DFT results

Compound	Symmetry	System	Functional	Remark	Surface energy γ [J/m2]	experiment
AgCu2Al3(110) slab	P2/m	4.8 Å thick film	EAM (force field)	-	1.28	-
SrH2(311) slab	Fm-3m	10.6 Å thick film	GGA-PBE	-	0.74	-
Rb2ClBr	P4/mmm	(110) surface, 8.7 Å film	GGA-PBE	-	0.15	-
LiOsO3	R-3c	(11-20) surface, 7.6 Å film	r2SCAN+rVV10	-	1.68	-
MgCdZn2O4(010) slab	Amm2	8.0 Å thick film	DFT-LDA	doubtful: it includes the strain energy of another functional's geometry	2.38	-
monoclinic HfO2(001) slab	P21/c	10.3 Å thick film	GGA-PBE	doubtful: it includes the strain energy of another functional's geometry	1.57	-
scotlandite (PbSO3)	-	(010) surface, 10.6 Å thick film	GGA-PBE	doubtful: it includes the strain energy of another functional's geometry	0.30	-
In2GaAs3(100) slab	I-4m2	6.2 Å thick film	DFT-LDA	-	0.71	-
tetragonal WO3(100) slab	P4/ncc	5.3 Å thick film	PET-MAD-S 1.6 (machine-learned potential)	-	0.86	-
CdZn3S4	Amm2	(010) surface, 14.0 Å film	Stillinger-Weber (force field)	-	1.20	-
AuSn2Sb2(100) slab	Aea2	6.6 Å thick film	GGA-PBEsol	-	0.39	-
TaNb2C3(001) slab	I4/mmm	20.0 Å thick film	GGA-PBEsol	-	1.73	-
α-SrSi2(001) slab	-	6.5 Å thick film	GGA-PBEsol	-	0.95	-
NaBaP(10-10) slab	P-62m	13.6 Å thick film	r2SCAN+D3(BJ)-ATM	-	0.74	-
W(111) slab	-	16.4 Å thick film	r2SCAN+rVV10	doubtful: it includes the strain energy of another functional's geometry	4.12	W (Im-3m): mean surface energy 2.9 J/m²
Li3Ga2(0001) slab	R-3m	13.8 Å thick film	PET-OMat-S (machine-learned potential)	-	1.65	-
Mg2CdZnS4(11-20) slab	P3m1	8.1 Å thick film	GGA-PBE	-	0.42	-
RuNi(10-10) slab	R-3m	3.8 Å thick film	GGA-PBE	-	2.55	-
TiW2(0001) slab	P-3m1	8.2 Å thick film	DFT-LDA	doubtful: it includes the strain energy of another functional's geometry	4.18	-
W2MoSi6	C222	(001) surface, 19.8 Å film	GGA-PBE	doubtful: it includes the strain energy of another functional's geometry	1.98	-
TaVRu2(110) slab	P4/mmm	8.3 Å thick film	PET-OMat-S (machine-learned potential)	-	2.59	-
ordered Cd0.5Zn0.5O(11-20) slab	P3m1	6.8 Å thick film	GGA-PBEsol	-	0.75	-
HfVSi(100) slab	P4/nmm	7.2 Å thick film	DFT-LDA	doubtful: it includes the strain energy of another functional's geometry	2.92	-
ordered Hg0.5Zn0.5Te(11-20) slab	R3m	11.1 Å thick film	Stillinger-Weber (force field)	-	0.54	-